{"compound": "HfMnCo4", "space_group": "F-43m", "method": "r²SCAN", "fractional change in magnetic moment per fractional change in volume": 0.90, "bulk modulus [GPa]": 173}
{"compound": "Rh2GaB2", "space_group": "I4/mmm", "method": "r²SCAN", "free-carrier plasma frequency [eV]": 4.34, "Fermi-surface rms average of vF [×10⁵ m/s]": 4.94, "interconnect figure of merit ρλ [×10⁻¹⁶ Ω m²]": 13.6, "lowest plasma frequency ωp [eV]": 2.71, "ħω_p (max) [eV]": 4.96, "resistivity × MFP along the best axis [×10⁻¹⁶ Ω m²]": 10.3}